{"compound": "near-interface Si dangling bond with three O neighbours in SiO2/Si(001) (model 3)", "system": "3.6 Å into the amorphous SiO2 from interface 2, total charge 0, reaction: Si-H + HF → Si-F + H2", "method": "DFT-r2SCAN", "remark": "one path at one site in one model; more than one step, with one saddle converged; not checked against measurements", "forward energy barrier [eV]": 1.62, "reverse barrier [eV]": 2.57}
{"compound": "Ga DB backed by three N atoms near the interface of Si3N4 with the polar faces of GaN", "system": "0.6 Å into the GaN from interface 1, the Ga face, (0001), of GaN against Si3N4, total charge 0, reaction: Ga-H + HF → Ga-F + H2", "method": "RPBE", "remark": "one path at one site in one model; a doubtful saddle; no saddle lies above both ends; not checked against measurements", "forward energy barrier [eV]": 0.00, "reverse barrier [eV]": 0.84}
{"compound": "a-Al2O3/a-InGa3Zn2O8 interface with a nearby oxygen vacancy", "system": "5.2 Å into the amorphous Al2O3 from interface 1, total charge +2, reaction: H in the O vacancy + H on a nearby anion → the vacancy + H2", "method": "DFT-r2SCAN", "remark": "one path at one site in one model; the H2 is bound to the site; the reactants have a lower arrangement; not checked against measurements", "forward energy barrier [eV]": 1.07}
{"compound": "Si dangling bond with three Si back-bonds in the near-interface region of Si(001) covered by HfSiO4", "system": "0.5 Å into the Si from interface 2, the lower (001) face of Si against HfSiO4, total charge 0, reaction: Si• + H2 → Si-H + H", "method": "LC-ωPBE", "remark": "one path at one site in one model; the released atom ends up bonded, not free; an end point may not be fully relaxed; more than one step, with one saddle converged; the same calculation in HSE06 missed its lab check", "forward energy barrier [eV]": 1.04}
{"compound": "nitrogen vacancy near the Al2O3/GaN(0001) interface", "system": "1.5 Å into the GaN from interface 1, the Ga face, (0001), of GaN against Al2O3, total charge +2, reaction: H in the N vacancy → the vacancy + H on a nearby anion", "method": "HISS", "remark": "one path at one site in one model; more than one step, with one saddle converged; not checked against measurements", "forward energy barrier [eV]": 1.30, "reverse barrier [eV]": 1.08}
{"compound": "an N dangling bond (backed by two Si) near the interface of Si3N4 on Si(001)", "system": "1.6 Å into the amorphous Si3N4 from interface 1, total charge 0, reaction: N-H → bare N + H on a nearby anion", "method": "HISS", "remark": "one path at one site in one model; not checked against measurements", "forward energy barrier [eV]": 1.67, "reverse barrier [eV]": 0.43, "ΔE = E_final − E_initial [eV]": 1.24}
{"compound": "O vacancy in the interfacial region between an amorphous Al2O3 film and the SnO(001) substrate", "system": "2.7 Å into the SnO from interface 1, total charge +1, reaction: H in the O vacancy → the vacancy + H on a nearby anion", "method": "HSE06+D3(BJ)", "remark": "one path at one site in one model; not checked against measurements", "forward energy barrier [eV]": 1.60, "reverse barrier [eV]": 0.59, "ΔE = E_final − E_initial [eV]": 1.01}
{"compound": "Si DB backed by three N atoms near the interface of Si3N4 with the polar faces of Al0.25Ga0.75N", "system": "1.0 Å into the amorphous Si3N4 from interface 2, the N face, (000-1), of Al0.25Ga0.75N against Si3N4, total charge 0, reaction: Si• + H2 → Si-H + H", "method": "DFT-r2SCAN", "remark": "one path at one site in one model; not checked against measurements", "forward energy barrier [eV]": 0.57}
{"compound": "Si(001)/Si2N2O interface", "system": "Si dangling bond (backed by three Si, a centre of the Pb family) near the interface, 0.8 Å into the Si from interface 1, total charge 0, reaction: Si-H → H in one of that atom's back bonds", "method": "HISS", "remark": "one path at one site in one model; the same calculation in HSE06 missed its lab check", "forward energy barrier [eV]": 1.90}
{"compound": "regular aluminum-oxygen bond near the interface of amorphous Al2O3 on amorphous InGaZnO4", "system": "0.8 Å into the amorphous Al2O3 from interface 2, total charge 0, reaction: Al-O + H2 → Al-H + H-O", "method": "r²SCAN+rVV10", "remark": "one path at one site in one model; a doubtful saddle; no saddle lies above both ends; not checked against measurements", "forward energy barrier [eV]": 0.56, "reverse barrier [eV]": 0.00}
{"compound": "a Si dangling bond (backed by three C) near the interface of SiO2 on the polar faces of 4H-SiC", "system": "0.8 Å into the 4H-SiC from interface 1, the Si face, (0001), of 4H-SiC against SiO2, total charge 0, reaction: Si• + H2 → Si-H + H", "method": "RPBE", "remark": "one path at one site in one model; the released atom ends up bonded, not free; the same calculation in HSE06 missed its lab check", "forward energy barrier [eV]": 0.88, "reverse barrier [eV]": 1.67, "ΔE = E_final − E_initial [eV]": -0.79}
{"compound": "germanium dangling bond with two Ge neighbors and one O neighbor, near the interface between Ge(001) and HfO2", "system": "0.4 Å into the Ge from interface 2, the lower (001) face of Ge against HfO2, total charge +1, reaction: Ge-H + H on an anion → bare Ge + H2", "method": "DFT-r2SCAN", "remark": "one path at one site in one model; not checked against measurements", "forward energy barrier [eV]": 3.02}
{"compound": "Ge dangling bond with three Ge back-bonds in the near-interface region of Ge(001) covered by GeO2", "system": "1.5 Å into the Ge from interface 2, total charge 0, reaction: Ge-H → bare Ge + H in a nearby bond", "method": "HISS", "remark": "one path at one site in one model; not checked against measurements", "forward energy barrier [eV]": 2.30, "reverse barrier [eV]": 0.74, "ΔE = E_final − E_initial [eV]": 1.57}
{"compound": "near-interfacial N-vacancy defect in a stack of hexagonal BN on single-layer WSe2", "system": "1.9 Å into the h-BN from interface 1, total charge +2, reaction: H in the N vacancy → the vacancy + H on a nearby anion", "method": "r²SCAN+rVV10", "remark": "one path at one site in one model; not checked against measurements", "forward energy barrier [eV]": 1.53, "reverse barrier [eV]": 1.25, "ΔE = E_final − E_initial [eV]": 0.27}
{"compound": "nitrogen vacancy near the Al2O3/Al0.25Ga0.75N(0001) interface", "system": "1.5 Å into the Al0.25Ga0.75N from interface 1, the Ga face, (0001), of Al0.25Ga0.75N against Al2O3, total charge +2, reaction: H in the N vacancy → the vacancy + H on a nearby anion", "method": "DFT-r2SCAN", "remark": "one path at one site in one model; not checked against measurements", "forward energy barrier [eV]": 1.84}
{"compound": "O vacancy near the interface of monoclinic HfO2 with its (001) face on amorphous SiO2", "system": "2.2 Å into the amorphous SiO2 from interface 1, total charge 0, reaction: among the atoms of Si-Si + HF, a step that breaks Hf-F, O-Si, Si-F, Si-O and Si-H and forms Si-H and Si-F", "method": "HISS", "remark": "one path at one site in one model; a more direct path may be much lower; not checked against measurements", "forward energy barrier [eV]": 2.52, "reverse barrier [eV]": 0.44}
{"compound": "a Si dangling bond (backed by two Ge and one Si) near the interface of HfO2/SiO2 on Si0.75Ge0.25(001) strained to Si", "system": "0.6 Å into the Si0.75Ge0.25 from interface 4, the lower (001) face of Si0.75Ge0.25 against SiO2, total charge 0, reaction: Si-H + H′2 → Si-H′ + HH′", "method": "r²SCAN+rVV10", "remark": "one path at one site in one model; the same calculation in HSE06 missed its lab check", "forward energy barrier [eV]": 2.71, "reverse barrier [eV]": 2.71, "ΔE = E_final − E_initial [eV]": 0.00}
{"compound": "ordinary bond between two Si atoms near the boundary between SiO2 and Si0.75Ge0.25(001) epitaxially strained to Si", "system": "1.6 Å into the Si0.75Ge0.25 from interface 1, total charge 0, reaction: Si-Si + NH3 → Si-NH2 + H-Si", "method": "DFT-HSE06", "remark": "one path at one site in one model; the bonds that change differ from those named; the start differs between HSE06 and r2SCAN; not checked against measurements", "forward energy barrier [eV]": 2.64, "ΔE = E_final − E_initial [eV]": 0.94}
{"compound": "near-interface O vacancy at Al2O3 on cation-terminated In0.5Ga0.5As(001)", "system": "5.8 Å into the amorphous Al2O3 from interface 1, the upper cation-terminated (001) face of In0.5Ga0.5As against Al2O3, total charge +2, reaction: H in the O vacancy + H on a nearby anion → the vacancy + H2", "method": "DFT-HSE06", "remark": "one path at one site in one model; not checked against measurements", "forward energy barrier [eV]": 0.48, "reverse barrier [eV]": 0.04, "ΔE = E_final − E_initial [eV]": 0.44}
{"compound": "an O vacancy near the interface of amorphous Al2O3 on amorphous InGaZn4O7", "system": "0.4 Å into the amorphous Al2O3 from interface 2, total charge +1, reaction: H in the O vacancy → the vacancy + H on a nearby anion", "method": "HISS", "remark": "one path at one site in one model; not checked against measurements", "forward energy barrier [eV]": 1.41, "reverse barrier [eV]": 0.79, "ΔE = E_final − E_initial [eV]": 0.62}
{"compound": "a-Al2O3/a-In3GaZn2O8 interface with a nearby oxygen vacancy", "system": "0.4 Å into the amorphous Al2O3 from interface 1, total charge +2, reaction: H in the O vacancy + H on a nearby anion → the vacancy + H2", "method": "HISS", "remark": "one path at one site in one model; may include a change elsewhere in the stack; not checked against measurements", "forward energy barrier [eV]": 1.30, "reverse barrier [eV]": 1.27, "ΔE = E_final − E_initial [eV]": 0.03}
{"compound": "host O atom near the interface of a-HfO2 on a-In2O3", "system": "6.5 Å into the amorphous In2O3 from interface 1, total charge +1, reaction: O-H → H on another O, sought towards the channel's middle", "method": "DFT-r2SCAN", "remark": "one path at one site in one model; may include a change elsewhere in the stack; the reactants have a lower arrangement; not checked against measurements", "forward energy barrier [eV]": 0.50}
{"compound": "a regular In-O bond near the interface of amorphous SiO2 on amorphous InGaZnO4 (model 2)", "system": "0.4 Å into the amorphous SiO2 from interface 1, total charge 0, reaction: among the atoms of In-O + H2, a step that breaks H-H and forms In-H and O-H", "method": "HISS", "remark": "one path at one site in one model; a more direct path may be much lower; not checked against measurements", "forward energy barrier [eV]": 1.68, "reverse barrier [eV]": 0.39}
{"compound": "near-interface C dangling bond with three Si back-bonds at Al2O3/4H-SiC(0001)", "system": "0.9 Å into the 4H-SiC from interface 2, the C face, (000-1), of 4H-SiC against Al2O3, total charge 0, reaction: C• + H2 → C-H + H", "method": "LC-ωPBE", "remark": "one path at one site in one model; the released atom ends up bonded, not free; the same calculation in HSE06 missed its lab check", "forward energy barrier [eV]": 0.09}
{"compound": "regular hafnium-oxygen bond near the interface of amorphous HfO2 on amorphous In3GaZn2O8", "system": "1.7 Å into the amorphous HfO2 from interface 2, total charge 0, reaction: Hf-O + H2 → Hf-H + H-O", "method": "RPBE", "remark": "one path at one site in one model; not checked against measurements", "forward energy barrier [eV]": 1.04, "reverse barrier [eV]": 0.46, "ΔE = E_final − E_initial [eV]": 0.58}
{"compound": "O vacancy near the interface of SiO2 on Si-strained Si0.5Ge0.5(001)", "system": "0.9 Å into the Si0.5Ge0.5 from interface 1, total charge +1, reaction: Si-H-Si → Si-Si + H on a nearby anion", "method": "HISS", "remark": "one path at one site in one model; not checked against measurements", "forward energy barrier [eV]": 2.01, "reverse barrier [eV]": 1.14, "ΔE = E_final − E_initial [eV]": 0.87}
{"compound": "regular Hf-O bond near the interface of amorphous HfO2 on monolayer WS2", "system": "2.2 Å into the amorphous HfO2 from interface 1, total charge 0, reaction: Hf-O + H2 → Hf-H + H-O", "method": "RPBE", "remark": "one path at one site in one model; not checked against measurements", "forward energy barrier [eV]": 0.52, "reverse barrier [eV]": 0.09, "ΔE = E_final − E_initial [eV]": 0.43}
{"compound": "a-HfO2/a-InGaZnO4 interface with a nearby oxygen vacancy", "system": "1.5 Å into the amorphous HfO2 from interface 2, total charge +2, reaction: among the atoms of H in the O vacancy + H on a nearby anion, a step that breaks Hf-O, Hf-O, Hf-O and O-H and forms Hf-O, Hf-O and O-H", "method": "DFT-HSE06", "remark": "one path at one site in one model; a more direct path may be much lower; not checked against measurements", "forward energy barrier [eV]": 1.49, "reverse barrier [eV]": 1.46}
{"compound": "unsaturated Ge bond with Ge_2Si back-bonds near the SiO2/Si0.25Ge0.75(001) interface, Si0.25Ge0.75 being strain-free", "system": "0.5 Å into the Si0.25Ge0.75 from interface 2, total charge 0, reaction: Ge-H → bare Ge + H in a nearby bond", "method": "DFT-HSE06", "remark": "one path at one site in one model; this method missed its lab check", "forward energy barrier [eV]": 2.38}
{"compound": "a Ga dangling bond (backed by two As and one O) near the interface of Al2O3 on Ga-terminated GaAs(001)", "system": "0.5 Å into the GaAs from interface 2, the lower cation-terminated (001) face of GaAs against Al2O3, total charge 0, reaction: Ga-H → bare Ga + H in a nearby bond", "method": "RPBE", "remark": "one path at one site in one model; not checked against measurements", "forward energy barrier [eV]": 2.18, "reverse barrier [eV]": 0.19, "ΔE = E_final − E_initial [eV]": 1.98}
{"compound": "a regular Hf-O bond near the interface of amorphous HfO2 on amorphous InGaZn4O7", "system": "1.7 Å into the amorphous HfO2 from interface 2, total charge 0, reaction: Hf-O + H2 → Hf-H + H-O", "method": "RPBE", "remark": "one path at one site in one model; not checked against measurements", "forward energy barrier [eV]": 0.30, "reverse barrier [eV]": 0.56, "ΔE = E_final − E_initial [eV]": -0.27}
{"compound": "N dangling bond (backed by three Ga) near the interface of SiO2 on the polar faces of GaN", "system": "1.0 Å into the GaN from interface 2, the N face, (000-1), of GaN against SiO2, total charge 0, reaction: among the atoms of N-H + H′2, a step that breaks H-H and forms N-H and Si-H", "method": "r²SCAN+rVV10", "remark": "one path at one site in one model; a more direct path may be much lower; not checked against measurements", "forward energy barrier [eV]": 0.91, "reverse barrier [eV]": 0.75}